Simulation summary

Calculations on an unsupported 10-cation-layer slab model of the rutile (P42/mnm) TiO2 (001) surface (2×2 cell, with 2 × (O replaced by 2 F) on each face per 84 Å² cell) with one-shot HSE06 on r²SCAN+rVV10 orbitals and geometries (remark: not checked against measurements; one-shot gaps come out too wide in this compound; the k-mesh can miss a band edge) yield an E_ea relative to the bulk conduction-band edge (mean of both sides) of 4.46 eV. Calculations on a free-standing (111) slab of monoclinic (P21/c) Hf0.5Zr0.5O2 with 8 cation layers (49 Å² in-plane cell with alternate Hf and Zr layers, 4 O replaced by 4 × 2 F at each of the two surfaces) with r²SCAN+rVV10 (remark: not checked against measurements; the k-mesh can miss a band edge) yield an electron affinity from the bulk band edge for the surface with the higher vacuum level of 5.61 eV and a bulk-referenced electron affinity (lower-vacuum-level side) of 5.59 eV. With HSE06 on r²SCAN+rVV10 geometries, we obtain for a free-standing (001) film of 6 cation layers cut from polar orthorhombic (Pca21) HfO2 (polar axis c, with 1 × (F⁻ added on the positive face and O replaced by F on the negative face) per 26 Å² cell) (remark: not checked against measurements; the k-mesh can miss a band edge) an electron affinity χ of the positively poled surface, referenced to the bulk conduction band minimum of 1.36 eV and an electron affinity E_vac − E_C (bulk E_C, surface with negative bound polarization charge) of 2.30 eV. With HSE06 on r²SCAN+rVV10 geometries, we obtain for a free-standing (111) film of 3 cation layers cut from polar orthorhombic (Pca21) ZrO2 (polar axis c, 1×2 cell, with 1 × (O²⁻ added on the positive face and O²⁻ taken off on the negative face) per 92 Å² cell) (remark: not checked against measurements; the k-mesh can miss a band edge) an electron affinity χ of the positively poled surface, referenced to the bulk conduction band minimum of 2.45 eV and an electron affinity E_vac − E_C (bulk E_C, surface with negative bound polarization charge) of 2.30 eV.